Formula, Symmetry, System, Theory, E_f [eV]
Hf5NbRu6, Immm, "neutral Hf-site vacancy (V_Hf) (site 2 of 3), 24-atom supercell, referenced to the pure elements", DFT (PBEsol), 3.54